First-principles data

- ZrSiO4 (F-43m), (110) surface, 11.7 Å film: GGA-PBE average nearest-neighbour interatomic distance 1.683 Å, z_max − z_min of the slab's atomic positions 11.13 Å, shortest interatomic distance 1.550 Å